compound, case, method, remark, log10 of the uptake rate on Ru(0001) over that on SiOCH (150 °C)
bare Ru(0001) against SiOCH (modelled by methylated amorphous SiO2 with 2.8 Si-CH3 and 1.4 OH per nm²), "initial uptake of tricarbonyl(trimethylenemethane)ruthenium after the inhibitor trimethylamine (100 Pa; a layer with a one-molecule gap in each cell wherever it stays), precursor at 10 Pa", transition-state theory on optB88-vdW//r²SCAN+rVV10 (no better than guessing on published processes), "r2SCAN+rVV10 missed its lab check on sticking probabilities; first steps on ideal surfaces, not a film's selectivity; one patch of a glass that a learned potential made; the slab may have a lower form; this approach missed its lab check on selectivity; uptake on Ru(0001) is rough; uptake on SiOCH may be too low", 8.2